First-principles data

Within harmonic transition-state theory on r2SCAN+rVV10//rev-vdW-DF2, the reaction Ta((CH3)3CN)(NH3)* → Ta((CH3)3CN)* + NH3* on N-terminated ε-TaN(10-11) (remark: the same calculation in rev-vdW-DF2 missed its lab check on barriers; the barrier may be too low, as DFT didn't follow the whole path) is found to have a decadic logarithm of the forward rate coefficient in s⁻¹ at 200 °C of 4.3, a decadic logarithm of the forward rate coefficient in s⁻¹ at 300 °C of 5.8, a decadic logarithm of the forward rate coefficient in s⁻¹ at 400 °C of 6.9 and a log10 kb (s⁻¹ per site, unit coverages) at 300 °C of 3.9.
Within HSE06, H-adatom-decorated Ta_Mo in isolated 1L 2H-MoTe2 (remark: the same atoms are lower as another defect; such values missed their lab check) is found to have a charge-state transition level (0/+) referenced to the VBM of -0.12 eV, a charge-state transition level (0/+) under the CBM of 1.69 eV and an ε(+1/0) − E_vac of -5.34 eV.
monoclinic (P21/c) Hf0.5Zr0.5O2 with Sm on 18.8% of the cation sites and compensating vacancies on 4.69% of the O sites (stress-free, one quasi-random Hf13Zr13Sm6O61 cell) was studied in r2SCAN+rVV10 (remark: not checked against measurements), where its arithmetic mean of the Voigt and Reuss bulk moduli equals 180 GPa and its shear modulus (Voigt–Reuss–Hill average) equals 81 GPa.
The band of the rock of CH3 bonded to Si (the lower in wavenumber of 2 such; one mode per cell) at the reacting site after the step O-H* + SiMe2(NMe2)2 → O-SiMe2(NMe2)* + HNMe2 on hydroxylated m-HfO2(-111) with 2.3 terminal and 2.3 bridging OH groups per nm² (cell area 1.3 nm²) was studied in PBEsol (remark: not checked against measurements; the product may have lower forms; rough, from few k-points), where its IIR per cell (in-plane, x + y) equals 1.4 km/mol.
A Zn atom (bonded to 5 O; 3.85 Å from the defect) at an O vacancy holding one H (charge +1; as H on metal; the missing O was bonded to 2 Ga and 1 Zn; nearest metals Zn at 1.9 Å, Ga at 1.9 Å, Ga at 1.9 Å, Ga at 3.2 Å and Ga at 3.4 Å) in amorphous indium gallium zinc oxide with an atomic ratio of In:Ga:Zn = 1:1:4 was studied in HSE06 on r2SCAN geometries (remark: such values missed their lab check; a learned potential made the glass; the sign means little, as η is near 1), where its QCC C_Q for Zn-67 equals -31.0 MHz.
Within ωB97M-V without VV10//ωB97X-D3(BJ), gaseous Ta(NtBu)(NEt2)3 (name: (tert-butylimido)tris(diethylamido)tantalum (TBTDET)) is found to have a net dipole moment of 1.60 D.
Within HSE06 (relaxed in HSE06), F_O in amorphous In-Ga-Zn-O (In:Ga:Zn = 2:1:1) (oxygen position formerly bound to one zinc (1.97 Å) and three indium atoms (2.16, 2.18, 2.26 Å)) (remark: a learned potential made the glass; not checked against measurements; one site in one model) is found to have a charge-state transition level (−/+) under the CBM of -0.70 eV.
A Ga atom (bonded to 4 O; 3.55 Å from the defect) (the lower in coupling of 2 such) at interstitial H (charge +1; as a hydroxyl; nearest metals Zn at 2.4 Å, In at 2.7 Å, Zn at 2.9 Å, Ga at 3.0 Å and Zn at 3.0 Å) in amorphous phase of InGaZnO4 (3 K/ps quench) was studied in r2SCAN (remark: such values missed their lab check; a learned potential made the glass; includes a lasting rearrangement of the glass; the sign means little, as η is near 1), where its C_Q (e²qQ/h) of ⁷¹Ga equals -20.0 MHz and its η (EFG) equals 0.90.
A C atom (in C2H5Zn; bonded to 2 H, C and Zn) of reacted ZnEt2 (split into C2H5Zn (on W) and C2H5 (on W)) on pristine tungsten (110) substrate (θ = 0.88 nm⁻²) was studied in RPBE ΔSCF on r2SCAN+rVV10 geometries (remark: not checked against measurements; other products may be lower), where its core-level C 1s binding-energy shift (relative to C bonded to 2 H, C and Zn in gaseous ZnEt2, after adding the adsorbate-free surface's work function) equals -1.51 eV.
A Zn atom (bonded to 4 O at 1.93 to 2.02 Å) in amorphous In-Ga-Zn oxide (In:Ga:Zn = 3:1:2) (defect-free, quenched sample 4) was studied in HSE06 on r2SCAN geometries (remark: such values missed their lab check; a learned potential made the glass), where its QCC C_Q for Zn-67 equals 17.2 MHz.
one Cr atom on suspended single-layer 1H-MoTe2 with one O substituting for Te on the upper side was studied in rev-vdW-DF2 on r2SCAN+rVV10 geometries (remark: not checked against measurements; assumes that the spin changes freely), where its penetration barrier through the sheet from the most stable site equals 1.59 eV.
The reaction BH2* → BH* + H* (decomposition of an adsorbed fragment; the group's H moves to a surface Si atom that is three or more bonds from its site, and its B atom bonds to a surface Si atom that is two bonds from its site) at the two atoms of one dimer (Si-BH2 and Si-H) on otherwise clean Si(001)-2×1, strained by +3.0% in its plane (2.51 nm² cell) was studied in HSE06-D3(BJ)//r2SCAN+rVV10 (remark: r2SCAN+rVV10 missed its lab check on barriers; a bare dimer is flat rather than buckled in some state; a spin crossing wasn't calculated; on this stretched face a flat dimer may be lower; the surface rearranged as it relaxed), where its activation barrier equals 2.12 eV.
CoSi2 (Fm-3m, No. 225) (CaF2-type, tensile loading along [111] at a fixed hydrostatic tensile stress of 2 GPa, remaining stresses relaxed, σ and ε referenced to the hydrostatic state) was studied in PBEsol, where its true stress at 12.5% tensile strain equals 16.3 GPa, its true stress at 15% tensile strain equals 20.5 GPa, its true stress at 17.5% tensile strain equals 24.1 GPa, its true stress at 20% tensile strain equals 27.1 GPa and its true stress at 22.5% tensile strain equals 29.5 GPa.
The band of the symmetric C-H stretch of CH3 bonded to Si (3 modes per cell) at the reacting site after the step N-H* + SiMe3(NMe2) → N-SiMe3* + HNMe2 on α-cristobalite SiO2(101) with a surface NH2 density of 4.9 nm⁻² (cell area 1.6 nm²) was studied in rev-vdW-DF2 (remark: not checked against measurements; one of several forms of this termination; the product may have lower forms), where its absolute IR intensity A per cell (E-field perpendicular to the surface) equals 7.6 km/mol.
Within PBEsol on r2SCAN geometries, O on Si's site at the stacking fault on (001) in TiSi2 (Fddd, No. 70) (fault vector 1/4[110], cell axes ordered b < a < c) (remark: not checked against measurements; the reference site may not be converged; a lower structure may be missing) is found to have a segregation energy at the site closest to the fault plane (negative = bound) of -0.196 eV.
a perovskite SrTiO3/LaScO3 (111) superlattice (2 + 2 cation layers per period, relaxed at zero stress, P1) was studied in DD-PBE0 on r2SCAN+rVV10 geometries (remark: not checked against measurements), where its calculated Eg equals 4.62 eV.
Within scalar-relativistic PBE0, a free pair of neutral rhodium and lutetium atoms (zero of energy at infinitely separated atoms, lowest electronic state obtained) (remark: not checked against measurements) is found to have an energy relative to the separated atoms at R = 0.8 Å of 607.4 eV, an energy relative to the separated atoms at R = 0.9 Å of 354.1 eV, an energy relative to the separated atoms at R = 1 Å of 209.1 eV, an energy relative to the separated atoms at R = 1.1 Å of 124.8 eV, an energy relative to the separated atoms at R = 1.2 Å of 74.44 eV and an energy relative to the separated atoms at R = 1.3 Å of 43.59 eV.
Ce-doped InGaZnO4 (R3m, 25% of In sites substituted, 3.1×10²¹ cm⁻³) (Ga/Zn layer-ordered crystal, periodic neutral dopants, pristine r2SCAN cell, no SOC) was studied in r2SCAN (remark: not checked against measurements), where its calculated intrinsic band gap of the host material equals 1.748 eV.
Within transition-state theory on r2SCAN+rVV10, the reaction MoCl5 → MoCl4* + Cl* at a full inhibitor layer of methanethiol (bound by MeSH + OH* → CH3S* + H2O; 4.5 per nm²) on a-Al2O3 with a surface OH coverage of 7.2 per nm² (supercell area 1.11 nm², p_gas = 10 Pa) (remark: not checked against measurements; from a constrained structure, not a true saddle; in the adsorbed product the ligand only bridges to the surface; one patch of a glass that a learned potential made; the product can fall back, so it assumes a further step that takes 1 s; the slab has a lower form; with estimated vibrations) is found to have a log₁₀ of the net reaction rate per surface site (s⁻¹) at 250 °C, side reactions ignored of -18.1, a log₁₀ of the net reaction rate per surface site (s⁻¹) at 400 °C, side reactions ignored of -17.2 and a log₁₀ of the net reaction rate per surface site (s⁻¹) at 550 °C, side reactions ignored of -16.5.
CHCN on Al-terminated RuAl(100) was studied in r2SCAN+rVV10//rev-vdW-DF2 (remark: the same calculation in rev-vdW-DF2 missed its lab check), where its reaction energy to form it from the gases CH4, NH3 and H2 equals 3.34 eV.
a single Ag adatom on a pseudomorphic Ag monolayer on Ru(0001) was studied in r2SCAN+rVV10 (remark: the added element's arrangement is assumed), where its adatom–Ag bond length (shortest) at the most stable site equals 2.72 Å, its adatom z coordinate at its ground-state site, with the clean surface's topmost atom at z = 0 equals 2.20 Å, its net Bader charge at the lowest-energy adsorption site equals 0.05 e, its adatom spin moment magnitude (Hirshfeld) at the preferred adsorption site equals 0.00 Bohr magnetons and its energy in the hcp hollow less that in the fcc hollow equals 0.012 eV.
Within r2SCAN, an O atom (bonded to 4 Zn; 3.68 Å from the defect) at interstitial H (charge +1; as a hydroxyl; nearest metals Zn at 2.4 Å, In at 2.5 Å, Zn at 2.6 Å, In at 2.7 Å and Zn at 2.7 Å) in amorphous In-Zn-O with In:Zn = 1:1 (remark: such values missed their lab check; a learned potential made the glass; includes a lasting rearrangement of the glass) is found to have a ¹⁷O quadrupole coupling constant (C_Q) of 2.44 MHz and a η (EFG) of 0.34.
Within r2SCAN+rVV10, Pca2₁ HfO2 with 6.25% Ti on the cation sites ((111) thin film under 0% biaxial strain, one quasirandom Hf30Ti2O64 supercell) is found to have a mass per unit volume of 10.242 g/cm³ and an effective polar-mode frequency of 302 cm-1.
the decomposition of surface-bound MoO2I2 to surface-bound MoOI2 and oxygen adatom on Mo(111) was studied in harmonic transition-state theory on RPBE//rev-vdW-DF2 (remark: a bond is so stretched that an adsorbate may be little more than its pieces; a lower minimum than the products' lies just after the saddle; it probably has a faster way to split), where its log10 kb (s⁻¹ per site, unit coverages) at 300 °C equals 11.2.
the aqueous cleavage of the Ti-N bond of Ti(OOH)(OH)2-NHTi(OH)3 (a cluster model of titanium nitride in peroxide) by H3PO4 (3 further explicit waters, etchant at 1 mol/L, a path on which the metal first binds the new group) was studied in PBE0-D3(BJ)/SMD//B3LYP-D4 (remark: this method missed its lab check; the change with temperature is unreliable; the metal has fewer neighbors than in many solids, so may react far more easily than its film; the metal may hold too few waters; ωB97M-V's barriers on metals are below measured ones; forms with a further bridge, which can be much lower, were left out), where its per-bond log10 TST rate (rate in s⁻¹) for 1 M etchant at T = 80 °C equals 6.6 and its per-bond log10 TST rate (rate in s⁻¹) for 1 M etchant at T = 160 °C equals 6.1.
a polar o-phase (Pca21) Hf0.5Zr0.5O2 (111) film with 5 layers of metal ions and vacuum on both sides (3 NH3 adsorbed for every 45 Å² of each face, alternately stacked Hf and Zr planes, polar direction parallel to c) was studied in r2SCAN on r2SCAN+rVV10 geometries (remark: not checked against measurements; includes the effect of the field from its faces' net charge), where its slab energy in excess of the bulk crystal and free NH3 at 0 K, divided by the total area of both surfaces equals 0.445 J/m2, its energy with respect to the bulk monoclinic (P21/c) phase and isolated NH3 at 0 K equals 180.8 meV per cation and its average adsorption energy E_ads per NH3 molecule, referenced to the clean slab (negative if favourable) equals -0.914 eV.
interstitial N at the metastable form of the coincidence interface of C54 TiSi2(001) with N-terminated wurtzite AlN(000-1) (one solute atom in 0.79 nm², cells matched 4:9 at the surfaces, in-plane twist 0.1°, AlN strains 2.5% and 1.9%, abc setting ordered shortest to longest) was studied in RPBE (remark: the same calculation in r2SCAN missed its lab check; an idealized interface, with no sites tried inside the AlN; the clean interface may be only metastable; the conductor would break within itself first; includes a transfer of charge that parted faces wouldn't have), where its Rice-Wang strengthening energy per solute atom (positive = strengthening, negative = embrittling), solute remaining on the AlN surface equals 0.70 eV.
Within DD-r2SCAN, magnesium at the silicon position in 4H-SiC (quasi-cubic Si site, spin moment 3 μB in charge state +1 and 2 μB in charge state 0) is found to have a configuration-coordinate difference ΔQ between the q = +1 and q = 0 equilibrium geometries of 0.76 amu^½ Å and a maximum ionic displacement between the +1 and 0 charge states of 0.05 Å.
The etch step (*Ge)2GeCl2 → the surface without it + GeCl2(g) (GeCl2 leaving; once the site has reacted with 1 Cl2) on Si0.5Ge0.5(100)-(2×1), with one Cl on each dimer atom (at a site where one Ge atom starts bonded to Cl at 2.14, Cl at 2.25, Ge at 2.43, Ge at 2.53 Å, 1.22 nm² cell) was studied in r2SCAN+rVV10 (remark: not checked against measurements; includes the strain of a crowded layer; one random arrangement of the alloy), where its reaction energy to the adsorbed products, before desorption equals 0.49 eV.
SiCl4 adsorbed on Cu(100), with half a layer of Cl in fourfold hollows (c(2×2)) (non-dissociative adsorption, θ = 0.99 nm⁻²) was studied in r2SCAN+rVV10, where its substrate deformation energy E_def,sub equals 0.00 eV, its adsorbate preparation energy equals 0.00 eV, its adsorbate-slab interaction energy, excluding deformation energies equals -0.37 eV, its non-local dispersion part of the adsorption energy equals -0.29 eV, its zero-point vibrational energy difference upon adsorption equals 0.01 eV and its harmonic wavenumber of the highest-frequency adsorbate mode equals 615 cm-1.
Within ωB97X-D3(BJ), the transition structure for formation of Ir(C2H5)F5 and Zn(C2H5)F via gas-phase ligand exchange of IrF6 with Zn(C2H5)2 (quartet path, step 2 of 2) is found to have a d(Zn–F) for the bond formed by the reaction of 1.88 Å and a Zn-F Mayer bond order (bond formed by the reaction) of 0.46.
La,F-codoped polar orthorhombic Hf0.5Zr0.5O2 (Pca2₁) with La on 3.12% of cation sites and F on 1.56% of anion sites (relaxed lattice parameters and positions (zero stress), one Zr16Hf15LaO63F SQS, no configurational averaging) was studied in PBEsol (remark: not checked against measurements), where its unit-cell dimension a equals 5.259 Å, its unit-cell edge b equals 5.057 Å and its lattice constant c equals 5.081 Å.